- TlCoBiCl6 (P312), (11-20) surface, 10.0 Å film: HISS maximum local spin moment 2.752 μB
- rutile-type zirconium dioxide, neutral vacancy on the oxygen sublattice (VO), O-rich limit, 24-atom supercell: MACE-MPA-0 (machine-learned potential) defect formation energy 6.02 eV
- ZnB2CrO6 (R-3), neutral B-on-Zn antisite, 40-atom cell: GGA-PBEsol density of states N(E) averaged over approximately E_F ± 0.4 eV 0.296 states/eV per atom, spin polarization near E_F 100 %, net spin magnetic moment per cell 9 μB, maximum local spin moment 2.083 μB
- Ti3Cu4Si4 (Immm): SOGGA11 (remark: doubtful: it includes the strain energy of another functional's geometry) E_form -0.33 eV atom⁻¹
- C4GeSi14Sn (Pm): vdW-DF-cx density of states N(E) averaged over approximately E_F ± 0.4 eV 0.082 states/eV per atom
- In3N8Sc4Y (C2/m), neutral vacancy on the nitrogen sublattice (VN) (next to 2 In, 2 Sc and 2 Y), 32-atom supercell, elemental reference states: BEEF-vdW (remark: doubtful: it includes the strain energy of another functional's geometry) defect formation energy 2.23 eV
- CdPb2Te3 (Immm), (001) facet, 6.6 Å slab: r²SCAN nearest-neighbor distance averaged over all atoms 3.060 angstrom, z_max − z_min of the slab's atomic positions 4.304 angstrom, minimum distance between any two atoms 3.008 angstrom
- CdHgSe4Zn2 (Pmm2), neutral vacancy on the zinc sublattice (VZn), supercell of 32 atoms: r²SCAN mean radial displacement of the defect's first coordination shell (positive outward) -0.102 angstrom, maximum displacement of a host atom from its unrelaxed position 0.159 angstrom
- MgPPd3, (010) slab, about 8 Å thick, orientation given in the ordered crystal's axes, with lithium in place of the outermost magnesium: GGA-PBEsol calculated bandgap 0.00 eV
- As4Fe (C2/m), (110) facet, 10.5 Å slab: MACE-MPA-0 (machine-learned potential) surface formation energy 1.09 J/m2
- Cu3Ge2Sc3Si (P31m), platinum substituting for copper (PtCu), on 1 of 9 sublattice sites: r²SCAN density of states N(E) averaged over approximately E_F ± 0.4 eV 0.272 states/eV per atom
- BiSc7Se2Te2 (P1), far configuration: vdW-DF3-opt1 density of states N(E) averaged over approximately E_F ± 0.4 eV 0.907 states/eV per atom